{"formula": "NbO6ScSr2", "sg": "#225", "xc": "GGA-PBEsol", "mean atomic volume [Å3/atom]": 13}
{"formula": "AlAs4BIn2", "sg": "#38", "case": "+0.75% equibiaxial strain in (001)", "xc": "N12", "E(ε) − E(0) [meV per atom]": 0.748, "mean in-plane normal stress in the tension-positive convention [GPa]": 0.776}